{"compound": "MoO₂Cl₂* + H* → MoO₂Cl* + HCl* step on the (321) surface of Mo", "method": "r²SCAN+rVV10//rev-vdW-DF2", "remark": "the same calculation in rev-vdW-DF2 missed its lab check; probably too high; only an estimate, as no saddle converged", "transition-state energy relative to the separately adsorbed reactants [eV]": 2.81}